r²SCAN on HSE06 geometries gives Mg at the B position (Mg_B) in h-BN (No. 194) (at the measured lattice, charge 0, spin 1/2, about C1 symmetry, nucleus: N with 2 B at 1.42 to 1.43 Å and 1 Mg at 1.99 Å, with the most spin) (remark: in a test radical the isotropic part was over 25% off the all-electron value) an a_iso(¹⁴N) of 60.1 MHz and a dipolar hyperfine coupling T of ¹⁴N (A∥ = A_iso + 2T) of 29.4 MHz.

hybrid DFT (HSE06) predicts that a Ca–Mn defect pair (Ca_Ga–Mn_Ga) in gallium nitride (GaN) (charge 0, spin 3/2, about Cs symmetry, nucleus: N with 1 Mn at 1.77 Å, 2 Ga at 1.97 Å and 1 Ca at 2.29 Å, 1.77 Å from the atom with the most spin) has an a_iso(¹⁴N) of -4.72 MHz, a dipolar hyperfine coupling T of ¹⁴N (A∥ = A_iso + 2T) of -1.65 MHz, a quadrupolar coupling constant C_Q for nitrogen-14 of 1.70 MHz, an EFG asymmetry parameter η of 0.82, a Voronoi spin population of the atom of -0.101 electrons and a s-orbital spin population in the atom's PAW sphere of -0.007 electrons.